First-principles data

PBE0-D3(BJ)/SMD//B3LYP-D4 with 12 explicit outer waters gives the aqueous-phase conversion of [Ge(OH)5]⁻ to [Ge(H3SiO4)(OH)4]⁻ by H4SiO4 with release of H2O (ligand, in any protonation state: silicate) (remark: not checked against measurements, and ωB97M-V/SMD's mean absolute error on binding constants is 1.8 log units) a log10 of the equilibrium constant at 25 °C of 1.1.